Simulation summary

When V_Se× (site 4 of 4) in tetragonal Pb₇SSe₄Te₂ in I4mm (supercell size: 28 atoms) is calculated with r²SCAN (remark: doubtful: the cell, or its vacuum, may be too small for this result), the average displacement of first-nearest-neighbor atoms away from the defect site is -0.120 Å. We ran GGA-PBEsol on the (100) surface of tetragonal BaSrCa₂Sb₂O in I4mm (9.6 Å thin film) and found that its calculated energy gap is 0.39 eV.